{"compound": "In4Al3P6Sb", "space_group": "P1", "system": "Ge dopant on a P site (site 1 of 6), 1 in 12", "method": "DFT (LDA)", "theoretical largest E_g near the Fermi energy [eV]": 0.720, "theoretical highest occupied to lowest unoccupied eigenvalue gap [eV]": 0.000}
{"compound": "LiInSe2", "space_group": "R-3m", "system": "(10-10) surface plane, 11.2 Å film", "method": "DFT-PBEsol", "work function φ [eV]": 5.30}
{"compound": "Mg3GaAlN4", "space_group": "Cc", "system": "Co dopant on an Al site, 1 in 4", "method": "r2SCAN+rVV10", "energy of substitution [eV]": 4.02}
{"compound": "rock-salt SrS", "space_group": "Fm-3m", "method": "r2SCAN+D3(BJ)-ATM", "static ε_r": 10.2, "measured": "static permittivity 9.4"}
{"compound": "MgSc5Cu4Ni2", "space_group": "Cm", "method": "DFT-r2SCAN", "mean density of states in a window of roughly ±0.4 eV centred on E_F [states/eV per atom]": 0.635, "ΔE_mix vs. Immm MgSc5Cu6 and Immm MgSc5Ni6 [meV/atom]": 1.823}
{"compound": "TaNbC2", "space_group": "I41/amd", "system": "(101) surface, 8.0 Å film", "method": "DFT-HSE06", "theoretical energy band gap [eV]": 0.00}
{"compound": "Mg3Cd3Zn2Se8", "space_group": "P-4", "system": "neutral Mg vacancy (site 2 of 2), 32-atom cell", "method": "DFT-PBEsol", "remark": "doubtful: the moment doesn't fit the electron count, so bands are partly filled on this k-mesh", "total spin moment m_s of the cell [μ_B]": 0.570, "maximum site-projected spin moment [μ_B]": 0.056}
{"compound": "HfAu5", "space_group": "C2/m", "method": "DFT-r2SCAN", "ΔH_f [eV per atom]": -0.30}
{"compound": "BaLaCuS3", "space_group": "P21/m", "system": "(010) surface, 8.1 Å film", "method": "DFT-PBEsol", "E_vac − E_CBM [eV]": 2.71}
{"compound": "TaRuCu2Pt2", "space_group": "Imm2", "method": "MACE-MPA-0 (machine-learned potential)", "largest normal-mode wavenumber at the simulation cell's Brillouin-zone center [1/cm]": 333.5}
{"compound": "Cu4Zn8Sn", "space_group": "C2/m", "system": "neutral Sn-on-Cu antisite defect, 26-atom cell, from the pure elements", "method": "r2SCAN+D3(BJ)", "defect formation energy [eV]": 1.93}
{"compound": "Pd3AuSn", "space_group": "C2/c", "system": "(001) surface, 4.6 Å film", "method": "DFT-HSE06", "work function φ [eV]": 4.96}
{"compound": "HfRe3S4Te4", "space_group": "R3m", "system": "neutral S vacancy (next to 1 Hf and 2 Re), 24-atom cell, from the pure elements", "method": "optB86b-vdW", "remark": "doubtful: it includes the strain energy of another functional's geometry", "defect formation energy [eV]": 3.76}
{"compound": "Ti3CuZn2", "space_group": "P4/mmm", "method": "N12", "mean density of states in a window of roughly ±0.2 eV centred on E_F [states/eV per atom]": 1.220}
{"compound": "MgTe", "space_group": "Imm2", "system": "Bi dopant on a Te site, under +0.5% of biaxial strain in the (110) plane, 1 in 16", "method": "SCAN", "total spin moment m_s of the cell [μ_B]": 1, "maximum site-projected spin moment [μ_B]": 0.384}
{"compound": "RbO3", "space_group": "P21/c", "system": "(001) surface, 3.7 Å film", "method": "DFT-HSE06", "ionization potential (IP) [eV]": 4.53}
{"compound": "Ag2Cu3F8", "space_group": "C2/m", "method": "DFT-PBEsol", "G_H [GPa]": 6.87, "polycrystalline Young's modulus (Hill) [GPa]": 19.39, "maximum site-projected spin moment [μ_B]": 0.689, "Voigt-Reuss-Hill Poisson ratio ν_VRH": 0.411, "polycrystalline longitudinal elastic wave velocity v_l [km/s]": 2.933, "v_t (polycrystal) [km/s]": 1.139}
{"compound": "Sr2Cu", "space_group": "I4/mmm", "method": "mBEEF", "mean density of states in a window of roughly ±0.2 eV centred on E_F [states/eV per atom]": 1.000, "avg. Fermi velocity v_F [10⁵ m/s]": 3.912}
{"compound": "Ti4Co", "space_group": "I4/m", "method": "DFT-PBEsol", "ΔH_f [eV per atom]": -0.17}
{"compound": "Hf2Ta3Nb3C8", "space_group": "C2/m", "system": "Ti dopant on a Hf site, 1 in 4", "method": "DFT-PBEsol", "energy of substitution [eV]": 0.08}
{"compound": "Ti3MoCo2SiGe2", "space_group": "Pm", "method": "DFT-HSE06", "remark": "doubtful: it includes the strain energy of another functional's geometry", "ΔE_mix vs. Amm2 Ti3MoCo2Si3 and Amm2 Ti3MoCo2Ge3 [meV/atom]": 12.16}
{"compound": "UPdGa", "space_group": "P-62m", "system": "Zn dopant on a Pd site (next to 6 Ga and 3 U), 16.7% Zn", "method": "DFT-r2SCAN", "mean density of states in a window of roughly ±0.4 eV centred on E_F [states/eV per atom]": 0.941, "spin polarisation near the Fermi level [%]": 55.99, "total spin moment m_s of the cell [μ_B]": 15.99, "maximum site-projected spin moment [μ_B]": 2.386}
{"compound": "RbCrCl3", "space_group": "P-1", "system": "neutral Cl self-interstitial, 30-atom cell", "method": "DFT-PBEsol", "remark": "not the ground state", "total spin moment m_s of the cell [μ_B]": 23, "maximum site-projected spin moment [μ_B]": 3.442}
{"compound": "NbMoSeTe3", "space_group": "P3m1", "method": "DFT-r2SCAN", "mean density of states in a window of roughly ±0.4 eV centred on E_F [states/eV per atom]": 0.329, "spin polarisation near the Fermi level [%]": -21.04, "maximum site-projected spin moment [μ_B]": 0.574}
{"compound": "Pd5Sn", "space_group": "C2/m", "system": "(100) surface plane, 12.4 Å film", "method": "HSE12", "mean density of states in a window of roughly ±0.2 eV centred on E_F [states/eV per atom]": 0.297}
{"compound": "TiFeIrGa", "space_group": "F-43m", "system": "(110) surface plane, 6.3 Å film", "method": "vdW-DF2", "magnetic moment per atom [μ_B/atom]": 0.28}
{"compound": "TaCu2Al", "space_group": "P4/mmm", "system": "(110) surface plane, 10.1 Å film", "method": "optB88-vdW", "mean density of states in a window of roughly ±0.2 eV centred on E_F [states/eV per atom]": 0.611}
{"compound": "Ca2SnTe3", "space_group": "Immm", "system": "(010) surface plane, 9.5 Å film", "method": "PET-OMat-S (machine-learned potential)", "E_surf [J m⁻²]": 0.26}
{"compound": "Mn2FePdCo2", "space_group": "P4mm", "method": "PBEsol+DMFT", "maximum PM-phase persistent d-shell moment [μ_B]": 3.715, "max. d-shell μ_inst [μ_B]": 3.841}
{"compound": "PtSi2", "space_group": "Pnnm", "system": "Sn dopant on a Pt site, 1 in 8", "method": "DFT-PBEsol", "mean density of states in a window of roughly ±0.4 eV centred on E_F [states/eV per atom]": 0.270}
{"compound": "BaNiGa3", "space_group": "I4mm", "method": "SevenNet-l3i5 (machine-learned potential)", "ΔH_f [eV per atom]": -0.43}
{"compound": "V5S8", "space_group": "C2/m", "system": "P dopant on a vanadium site (site 1 of 3), 20% P", "method": "OFR2", "mean density of states in a window of roughly ±0.4 eV centred on E_F [states/eV per atom]": 0.422, "spin polarisation near the Fermi level [%]": 62.29, "total spin moment m_s of the cell [μ_B]": 6.969, "maximum site-projected spin moment [μ_B]": 1.684}